We ran r2SCAN with semicore states on an In atom (bonded to 6 O at 2.07 to 2.39 Å) (the lower in coupling of 2 such) in non-crystalline In-Zn oxide of metal composition In:Zn = 5:1 (pristine, quenched model 3) (remark: such values missed their lab check, which had only other elements; a learned potential made the glass) and found that its ¹¹⁵In NMR quadrupolar coupling parameter C_Q is -328 MHz.
We ran LAK on r2SCAN geometries on an In atom (bonded to 6 O at 2.10 to 2.30 Å) (the higher in coupling of 2 such) in amorphous In-Zn oxide (In:Zn = 2:1) (defect-free, quenched sample 3) (remark: such values missed their lab check, which had only other elements; a learned potential made the glass) and found that its ¹¹⁵In NMR quadrupolar coupling parameter C_Q is 161 MHz.